At the r2SCAN level, Al<sub>3</sub>As<sub>2</sub>Sb [P3m1, #156] (+1% biaxial strain in the (0001) plane) shows a perpendicular strain ε<sub>⊥</sub> along the (0001) normal of -0.480 %.